First-principles data

DD-RSH-CAM predicts that interstitial Mg in HfZrO4 (space group P-1) (an ordered alloy) has a distance from the Mg atom to its nearest neighbour, O (charge +2) of 1.88 Å, a distance from the Mg atom to its nearest neighbour, O (charge +1) of 1.90 Å and a distance from the Mg atom to its nearest neighbour, O (charge 0) of 1.91 Å.